Computed values

With HSE06, we obtain for an interstitial H defect in the near-interface region of a SiO2/4H-SiC(11-20) stack (1.8 Å from interface 1 in a-SiO2, bonded to 1 O for q = +1 and to 1 O for q = -1) (remark: one site in one model; shallow levels aren't counted; its rebonding leaves an atom further out short of a bond; the defect moves or rebonds away from this site; the H stays a proton, with its electrons on the stack's own atoms; its depth differs with its charge) a most stable defect charge state at the valence-band edge of 4H-SiC of 1 e and a stable charge state at the CBM of 4H-SiC of -1 e.